Na2O2 in P-62m by r²SCAN0 => ε(0) 5.1
MgCa2Li4Si2N6 in C2/m by r²SCANh => ε(0) 17.2
BiLuBa2O6 in R-3 by r²SCANh => ε(0) 22.7
Li2NiSiO4 in Pmn21 by r²SCAN+U, with HSE06's ε∞ => ε(0) 6.1
AgSbSiO5 in Pnna by r²SCAN0 => ε(0) 11.4
trirutile WCr2O6 by r²SCAN, with HSE06's ε∞ => ε(0) 18.8
monoclinic TiLi2O3 by HSE06 => ε(0) 30.7; vs measured: static permittivity = 22 (rock salt superstructure, ceramic, at microwave frequency)
KGe2N3 in Cmc2_1 by r2SCAN => ε(0) 9.9